Computed values

Compound; Symmetry; Case; Functional; Remark; Formation energy [eV per atom]
Zn2Cd2SeTe3; P3m1; -; rSCAN; doubtful: it includes the strain energy of another functional's geometry; -0.56
CaSrSi4O10; P1; -; MACE-MPA-0 (machine-learned potential); doubtful; -2.98
Sn2Cd3RhLa3; P-62m; -; BLYP; doubtful: it includes the strain energy of another functional's geometry; -0.59
Pd3Sb; Pm-3m; -; r2SCAN; -; -0.35
CaSr2Ba3O6; C2; -; rMS-RPBEl; doubtful: it includes the strain energy of another functional's geometry; -2.49
Al3Ga2In2Sb7; R3m; -; WC; -; -0.10
Pd3PtP; C2/m; -; PBEsol; -; -0.40
AlCu8; I4/mmm; -; r2SCAN; -; -0.09
Ge2Se3; R-3; -; HSE06; doubtful: it includes the strain energy of another functional's geometry; -0.01
Li4MgP2; P4_2/mnm; -; PBEsol; -; -0.63
CoPtNiSi3; Pmm2; -; PET-OMat-S (machine-learned potential); doubtful: it relaxed to a cell whose proportions differ from the given one's by over 8%; -0.35
WSeS; C2/m; C2/m order with 65% unlike pairs; BEEF-vdW; doubtful: it includes the strain energy of another functional's geometry; -0.64